Calculated properties

tetragonal AlAu3Pd12 [No. 123] by DFT (r2SCAN) -> nearest neighbours (Pd–Al) 2.69 Å, nearest neighbours (Pd–Pd) 2.69 Å, nearest neighbours (Pd–Au) 2.80 Å
tetragonal GaAu5Ag [No. 123] by DFT (r2SCAN) -> nearest neighbours (Au–Ga) 2.61 Å, nearest neighbours (Ag–Au) 2.92 Å, nearest neighbours (Au–Au) 2.92 Å